DFT results

[BEEF-vdW] hexagonal CoNb (P6_3/mmc), (10-10) surface, 8.6 Å film: vacuum work function = 4.5 eV